Q: What does LAK give for AlNbTiC in P-3m1, no. 164 (P-3m1 configuration, 17% heteroatomic pairs)?
A: The theoretical energy band gap is 0.00 eV.

Task: estimate the PET-OMat-S (machine-learned potential) result for PdNiSi2 in P21, no. 4.
Answer: V/N 13.0 A^3/atom

Task: estimate the PBE+U result for Sn6Fe2Mn4Gd in Cmm2, no. 35.
Answer: net magnetization 0.51 μ_B/atom

Task: estimate the PET-OMat-S+D3(BJ) (machine-learned potential) result for In3P2As in P3m1 (+0.75% biaxial strain in the (0001) plane).
Answer: energy difference ΔE with respect to the unstrained lattice 1.079 meV per atom and mean biaxial stress (tension positive) 0.895 GPa

Q: What does PBEsol give for TiTaGe2Si2 in C2?
A: The formation energy from the elements is -0.50 eV per atom.

Q: What does r2SCAN give for Ge2Si3 in Imm2, no. 44 (uniaxial strain ∥ [001]: +0.5%)?
A: The theoretical energy band gap is 0.62 eV.

Task: estimate the optB88-vdW result for NbMo2WSe8 in Pmm2 (+0.75% biaxial strain in the (010) plane).
Answer: near-Fermi-level density of states (DOS, window half-width ≈ 0.4 eV) 0.332 states/eV per atom

Task: estimate the r2SCAN result for MoV3O6 in R3, no. 146 (under biaxial strain of +0.8% in the (0001) plane) (remark: doubtful).
Answer: near-Fermi-level density of states (DOS, window half-width ≈ 0.2 eV) 0.466 states/eV per atom, spin polarisation of the electronic states near the Fermi level 96.83 %, maximum local spin moment 1.942 μ_B, energy difference ΔE with respect to the unstrained lattice 0.624 meV per atom and mean biaxial stress (tension positive) 1.732 GPa

Q: What does PBE give for GaAlLa2O6 in R-3, no. 148 (under an applied pressure of 10 GPa)?
A: The volume strain εV is -5.090 %.

Task: estimate the optB88-vdW result for Mg6SSe5 in R3, no. 146.
Answer: hole conductivity effective mass (directional harmonic mean) 0.665 mₑ

Q: What does SevenNet-0 (machine-learned potential) give for FePtPd3Ni3 in P-4m2?
A: The lowest optical phonon frequency at Γ (imaginary shown as negative) is 78.77 cm-1.

Q: What does rVV10 give for W2Mo in Fmmm?
A: The near-Fermi-level density of states (DOS, window half-width ≈ 0.2 eV) is 0.485 states/eV per atom and the avg. Fermi velocity vF is 7.746 10⁵ m/s.

Q: What does LAK give for Al5Ta3 in Pmmm, no. 47?
A: The theoretical energy band gap is 0.00 eV.

Q: What does HSE06@PBE give for α-LaB3O6 (under biaxial strain of +2.4% in the (001) plane)?
A: The theoretical energy band gap is 7.87 eV.

Q: What does PBE give for BaSrHfNbO6 in F-43m?
A: The near-Fermi-level density of states (DOS, window half-width ≈ 0.2 eV) is 0.231 states/eV per atom.

Task: estimate the PBE0 result for Sc4CdTe7 in P-3m1, no. 164.
Answer: theoretical Eg^dir 2.635 eV